Computed values

Formula & Space group & Case & Functional & Result & expt. \\
\hline
PbCdSe$_2$ & R$\bar{3}$m, #166 & uniaxial strain ε = -1% along [0001] & GW (G0W0@r2SCAN) & computed band gap 0.96 eV & - \\
Na$_2$InAlS$_4$ & I$\bar{4}$, #82 & - & DFT (PBEsol) & E$_{form}$ -1.05 eV/atom & - \\
TaSi$_2$C$_3$ & P3m1, #156 & ε = +2% along [0001], all other strain components zero & MACE-MPA-0 (machine-learned potential) & lowest optical phonon frequency at Γ (imaginary shown as negative) 111.9 cm-1 & - \\
silica & P2$_1$/c, #14 & -0.8% equibiaxial strain in (001) & HSE06 hybrid DFT & computed band gap 7.59 eV & unstrained SiO2 (amorphous, fused silica): band gap = 8.9 eV \\
RuIr$_4$ & R$\bar{3}$m, #166 & - & HSE03 & computed band gap 0.00 eV & - \\
Ti2Te & P63/mmc & - & DFT (PBEsol) & E$_{form}$ -0.34 eV/atom & - \\
Cd$_5$S$_2$Se$_2$Te & R3m, #160 & - & HISS & effective mass of electrons 0.15 m₀ & - \\
PbSnZn$_2$Te$_4$ & I$\bar{4}$, #82 & - & DFT (PBEsol) & V/N 35.0 Å³/atom & - \\